Computed values

Task: estimate the r²SCAN on r²SCAN+rVV10 geometries result for an N atom (bonded to 2 C and Si; one of 2 alike) of intact adsorbed SiH(NMe2)3 on non-crystalline Al2O3 carrying 7.2 OH per nm² of surface (coverage 0.90 × 10¹⁴ cm⁻²) (remark: one small patch, and a learned potential made the glass; the surface is metastable, as it has a lower form).
Answer: Bader atomic charge q(N) in the electronic ground state -1.57 e, Bader charge on N in the core-hole state, including the charge of the hole -1.33 e, core-hole-induced increase in the adsorbate's Bader electron count (overestimates CT) 0.09 and spread of initial-state N 1s binding-energy shifts over like sites (maximum minus minimum) 0.33 eV

Q: What does r²SCAN on r²SCAN+rVV10 geometries give for an N atom (in C2H6N; bonded to 2 C, and to 2 Cu of the surface) of the adsorbed product of the step SiMe3(NMe2) → SiMe3* + NMe2* on pristine Cu(111) (coverage 1.14 × 10¹⁴ cm⁻²) (remark: the product may have lower forms)?
A: The Bader atomic charge q(N) in the electronic ground state is -1.11 e, the Bader charge on N in the core-hole state, including the charge of the hole is -1.15 e and the core-hole-induced increase in the adsorbate's Bader electron count (overestimates CT) is 0.64.